Calculated properties

Compound; Case; Method; Hf–N(leaving group) distance [Å]
second intermediate in the aqueous cleavage of the Hf-N bond of Hf(OH)3-NHHf(OH)3 (a cluster model of the oxidised surface of a nitride of Hf) by HF2⁻; "3 further explicit waters, etchant at 1 mol/L, a path on which the metal first binds the new group; at this point: with the bond whole and a new group other than water on the metal"; B3LYP-D4/C-PCM; 2.259